Simulation summary

Calculations on Al6FeGa2 (P-62m) with r2SCAN+rVV10 yield a net spin moment of 0.0 Bohr magnetons per atom.
Calculations on GdTa7O19 (P-6c2) with r2SCAN (remark: the magnetic order is undecided) yield a net spin moment of 0.3 Bohr magnetons per atom.
With vdW-DF3-opt2, we obtain for CaSb2Te4 (R-3m) a net spin moment of 0.0 Bohr magnetons per atom.
Calculations on BeGeN2 (Pna21) with r2SCAN+U yield a net spin moment of 0.0 Bohr magnetons per atom.
Calculations on Ca2CoRu3Si4 (P-4m2) with r2SCAN yield a net spin moment of 0.0 Bohr magnetons per atom.
Calculations on zirconium pentatelluride (Cmcm) with vdW-DF3-opt2 yield a net spin moment of 0.0 Bohr magnetons per atom.
With r2SCAN+rVV10, we obtain for In4S2Te3 (C2/m) a net spin moment of 0.0 Bohr magnetons per atom.
With r2SCAN+rVV10, we obtain for As2InSe6 (C2/c) a net spin moment of 0.0 Bohr magnetons per atom.
Calculations on Au6Cu5In (P2/m) with r2SCAN yield a net spin moment of 0.0 Bohr magnetons per atom.
With HSE06, we obtain for ordered Hg0.25Cd0.75S (Pmn21) a net spin moment of 0.0 Bohr magnetons per atom.
With r2SCAN, we obtain for Sb3Te2 (R-3m) a net spin moment of 0.0 Bohr magnetons per atom.
With r2SCAN+rVV10, we obtain for Hg2In2Te (R-3m) a net spin moment of 0.0 Bohr magnetons per atom.
Calculations on Ba3Mo2O7 (I4/mmm) with HSE06 yield a net spin moment of 0.0 Bohr magnetons per atom.
Calculations on L21 AlMnPd2 with r2SCAN (remark: the magnetic order is undecided) yield a net spin moment of 1.1 Bohr magnetons per atom.
With r2SCAN, we obtain for AsS4Sc5 (Immm) a net spin moment of 0.0 Bohr magnetons per atom.
Calculations on monoclinic ferric phosphate (P21/c) with r2SCAN+U yield a net spin moment of 0.0 Bohr magnetons per atom.
Calculations on GeCl (R-3m) with r2SCAN+D4 yield a net spin moment of 0.0 Bohr magnetons per atom.
Calculations on AgAuTe (P21/c) with r2SCAN yield a net spin moment of 0.0 Bohr magnetons per atom.
With r2SCAN+U, we obtain for melilite-type Ba2Ge2MgO7 a net spin moment of 0.0 Bohr magnetons per atom.
Calculations on Tc2Si (Pnma) with r2SCAN yield a net spin moment of 0.0 Bohr magnetons per atom.
With r2SCANh, we obtain for Lu2MoO6 (C2/c) a net spin moment of 0.0 Bohr magnetons per atom.
Calculations on HfGeO4 (I41/amd) with r2SCAN+rVV10 yield a net spin moment of 0.0 Bohr magnetons per atom.
Calculations on Cu2O2Pb (C2/c) with r2SCANh yield a net spin moment of 0.0 Bohr magnetons per atom.
With PBEsol, we obtain for O6RbW2 (Fd-3m) a net spin moment of 0.1 Bohr magnetons per atom.